Computed values

When AlCoMg14O16 (P4/mmm, no. 123) is calculated with r2SCAN+U, the in-plane electron effective mass m*ab is 0.37 m_e and the c-axis electron effective mass is 0.36 m_e. We ran r2SCAN+rVV10 on C12H11NO2 (P-1) and found that its electron effective mass me* at 5° to [1−10] is 3.4 m_e and its electron effective mass me* at 3° to [110] is 10 m_e.